Calculated properties

[PBE0-D3(BJ)/SMD//B3LYP-D4] Si-O bond breaking by HF₂⁻(aq) in SiO₂ modeled as a Si(OH)₃-OSiH₃ cluster, with 4 extra explicit water molecules and 1 M etchant, via an associative route (remark: this method missed its lab check): Gibbs energy of the intermediate relative to the separated reactants (adduct, 25 °C) = 27.0 kJ/mol